Simulation summary

Compound & Space group & Case & Method & Remark & Result \\
\hline
BaSr2Mg2In2 & R-3m & (11-20) surface, 7.8 Å film & r2SCAN & - & density of states within about 0.2 eV of the Fermi energy 1.047 states/eV per atom \\
Gd2BiO2 & I4/mmm & - & HSE06 & - & density of states within about 0.2 eV of the Fermi energy 0.111 states/eV per atom; spin polarization around the Fermi energy -1.11 %; maximum atom-resolved spin moment 6.926 μB \\
CoRh & - & (110) surface slab, ~9 Å slab cut parallel to {100} of the cubic parent structure, with Ni occupying the outermost Co sites & PBEsol & doubtful & density of states within about 0.2 eV of the Fermi energy 1.685 states/eV per atom \\
Ba2MnO4 & I4/mmm & (001) surface, 13.1 Å film & r²SCAN+rVV10 & not the ground state & density of states within about 0.2 eV of the Fermi energy 0.132 states/eV per atom; spin polarization around the Fermi energy 86.48 %; maximum atom-resolved spin moment 2.598 μB \\
ZnScMg$_2$ & P4mm & (110) surface plane, 8.9 Å thin film & r2SCAN & doubtful & density of states within about 0.2 eV of the Fermi energy 0.706 states/eV per atom \\
Al$_4$Fe$_5$Si & P4/mmm & (101) surface plane, 11.0 Å thin film & rMS-RPBEl & - & density of states within about 0.2 eV of the Fermi energy 0.691 states/eV per atom; spin polarization around the Fermi energy -26.96 %; maximum atom-resolved spin moment 2.853 μB \\
EuFe2P2 & I4/mmm & - & HSEsol & - & density of states within about 0.2 eV of the Fermi energy 0.333 states/eV per atom; spin polarization around the Fermi energy 30.13 %; maximum atom-resolved spin moment 6.866 μB \\
CuIr$_2$Nb & I4/mmm & (100) surface plane, 7.9 Å thin film & PBEsol & - & density of states within about 0.2 eV of the Fermi energy 0.880 states/eV per atom \\